DFT-r2SCAN run on cubic WGa4 intermetallic in Im-3m, No. 229, neutral vacancy on the Ga sublattice, 40-atom cell (remark: doubtful: the moment doesn't fit the electron count, so bands are partly filled on this k-mesh) finished: cell spin magnetic moment = 0.547 Bohr magnetons, maximum local spin moment = 0.057 Bohr magnetons
r²SCAN+rVV10 run on cubic Cs2PoBr6 in Fm-3m, No. 225, neutral vacancy on the Po sublattice, 36-atom cell finished: cell spin magnetic moment = 4 Bohr magnetons, maximum local spin moment = 0.595 Bohr magnetons
PBEsol+SOC run on In2Si2O7 in C2/m, Nb substituting for In, 1 in 6 finished: cell spin magnetic moment = 1.919 Bohr magnetons, maximum local spin moment = 1.281 Bohr magnetons, largest single-atom μ_orb (magnitude) = 0.059 Bohr magnetons
BLYP run on triclinic barium lanthanum ruthenium oxide Ba2LaRuO6 in P-1, No. 2, Mn atom occupying a Ru lattice site, 1 in 4 (remark: not the ground state) finished: cell spin magnetic moment = 11 Bohr magnetons, maximum local spin moment = 2.707 Bohr magnetons
PBEsol+SOC run on wolframite-type NiMoO4, Pd atom occupying a Ni lattice site, 1 in 4 (remark: doubtful: the moment doesn't fit the electron count, so bands are partly filled on this k-mesh) finished: cell spin magnetic moment = 4.234 Bohr magnetons, maximum local spin moment = 1.421 Bohr magnetons, largest single-atom μ_orb (magnitude) = 0.144 Bohr magnetons
DFT-r2SCAN run on orthorhombic Mg2BiAsO6 in Cmcm, No. 63, P atom occupying an O lattice site (3-fold site), 8.33% P (remark: doubtful: the k-mesh, or the interpolation on it, may be too coarse) finished: cell spin magnetic moment = 0.500 Bohr magnetons, maximum local spin moment = 0.203 Bohr magnetons
r²SCAN+rVV10 run on orthorhombic magnesium vanadium oxide MgVO3 in Cmcm, No. 63, Ni atom occupying a Mg lattice site, 1 in 6 finished: cell spin magnetic moment = 8 Bohr magnetons, maximum local spin moment = 1.642 Bohr magnetons
DD-r²SCANH run on HfPt2S3Se3 in P3m1, P substituting for S (site 1 of 3), 1 in 12 (remark: doubtful) finished: cell spin magnetic moment = 0.500 Bohr magnetons, maximum local spin moment = 0.069 Bohr magnetons
DFT-PBEsol run on triclinic bismuth vanadium oxide Bi4V2O11 in P-1, No. 2, Mg atom occupying a Bi lattice site (site 2 of 2), 1 in 8 finished: cell spin magnetic moment = 1 Bohr magnetons, maximum local spin moment = 0.129 Bohr magnetons
r²SCAN+D3(BJ)-ATM run on tetragonal francium lithium mercury selenide FrLiHgSe2 in I-4m2, No. 119, Bi atom occupying a Se lattice site, 1 in 10 finished: cell spin magnetic moment = 1 Bohr magnetons, maximum local spin moment = 0.364 Bohr magnetons
DFT-PBEsol run on monoclinic BaGeAs2O8 in C2/m, No. 12, neutral Ge-on-As antisite defect, 36-atom cell finished: cell spin magnetic moment = 1 Bohr magnetons, maximum local spin moment = 0.293 Bohr magnetons
optB88-vdW run on tetragonal SrTiO3 in I4/mcm, No. 140, Re atom occupying a Sr lattice site, 1 in 8 (remark: doubtful: the moment doesn't fit the electron count, so bands are partly filled on this k-mesh) finished: cell spin magnetic moment = 2.547 Bohr magnetons, maximum local spin moment = 1.893 Bohr magnetons
mTASK run on eulytite (Bi4Si3O12), Cd atom occupying a Si lattice site, 1 in 6 finished: cell spin magnetic moment = 2.002 Bohr magnetons, maximum local spin moment = 0.154 Bohr magnetons
vdW-DF-cx+SOC run on keatite (SiO2), B atom occupying a Si lattice site (site 1 of 2), 1 in 12 finished: cell spin magnetic moment = 1 Bohr magnetons, maximum local spin moment = 0.340 Bohr magnetons, largest single-atom μ_orb (magnitude) = 0.002 Bohr magnetons
DD-RSH-CAM run on tetragonal sodium lithium barium hydride NaLiBa2H6 in P4/mmm, No. 123, Ca atom occupying a Na lattice site, 1 in 4 (remark: doubtful) finished: cell spin magnetic moment = 0.000 Bohr magnetons, maximum local spin moment = 0.000 Bohr magnetons
HISS run on UCuPO in P4/nmm, Ni substituting for Cu, 1 in 8 finished: cell spin magnetic moment = 15.95 Bohr magnetons, maximum local spin moment = 1.704 Bohr magnetons
DFT-r2SCAN run on cubic CuBC4N4 in P-43m, No. 215, Hg atom occupying a Cu lattice site, 1 in 4 finished: cell spin magnetic moment = 0.999 Bohr magnetons, maximum local spin moment = 0.471 Bohr magnetons
DFT-r2SCAN run on rhombohedral MgCd6S3Te4 in R3m, No. 160, neutral vacancy on the Cd sublattice (site 3 of 6), 42-atom cell (remark: doubtful: the moment doesn't fit the electron count, so bands are partly filled on this k-mesh) finished: cell spin magnetic moment = 0.744 Bohr magnetons, maximum local spin moment = 0.113 Bohr magnetons
DFT-r2SCAN run on BeTe in F-43m, Cr substituting for Be, 1 in 27 finished: cell spin magnetic moment = 4 Bohr magnetons, maximum local spin moment = 3.762 Bohr magnetons
DFT-r2SCAN run on triclinic strontium hafnium titanium oxide Sr4Hf3TiO12 in P-1, No. 2, F atom occupying an O lattice site (site 5 of 6), 1 in 24 (remark: doubtful) finished: cell spin magnetic moment = 0.261 Bohr magnetons, maximum local spin moment = 0.126 Bohr magnetons
r²SCAN+D4 run on Ga5Al3P3As5 in P3m1, neutral Al-on-P antisite (site 2 of 3), 48-atom cell (remark: doubtful: the moment doesn't fit the electron count, so bands are partly filled on this k-mesh) finished: cell spin magnetic moment = 1.75 Bohr magnetons, maximum local spin moment = 0.256 Bohr magnetons
DFT-r2SCAN run on M'-GdTaO4, Cr atom occupying a Ta lattice site, 1 in 4 finished: cell spin magnetic moment = 29 Bohr magnetons, maximum local spin moment = 6.758 Bohr magnetons
SOGGA11 run on orthorhombic potassium silver arsenide K2AgAs in Cmcm, No. 63, Mn atom occupying an Ag lattice site, 25% Mn finished: cell spin magnetic moment = 4 Bohr magnetons, maximum local spin moment = 3.726 Bohr magnetons
SCAN+rVV10 run on rhombohedral calcium lead iodide Ca2PbI6 in R-3m, No. 166, neutral vacancy on the I sublattice (site 1 of 3), 36-atom cell finished: cell spin magnetic moment = 1 Bohr magnetons, maximum local spin moment = 0.045 Bohr magnetons